Calculated properties

- amorphous InGaZnO4 of low density (5.53 g/cm³), 11 O atoms (those within 4 Å of the defect) at interstitial H (charge -1; as H on metal; nearest metals In at 1.7 Å, Ga at 2.9 Å, In at 2.9 Å, Ga at 3.4 Å and Ga at 3.5 Å): DFT (r2SCAN) (remark: not checked against measurements; a learned potential made the glass; usually not the lowest form at this charge; includes a lasting rearrangement of the glass; without the cell's charged background, about 0.2 eV higher per unit of positive charge) mean initial-state O 1s binding-energy shift (relative to the same atoms without the defect) -0.05 eV